Calculated properties

formula, system, functional, remark, energy of mixing from VOBr and CrOBr as such sheets [meV/atom]
VCrO2Br2, sheet, PBE+rVV10L+U, doubtful: it includes the strain energy of another functional's geometry, 21.06